First-principles data

1. SnW3Se8 in P-3m1, trigonal: rVV10 (remark: doubtful: the cell and its end members may not have kept one structure) SnSe2–WSe2 mixing energy (P-3m1 endmembers as reference) 93.82 meV/atom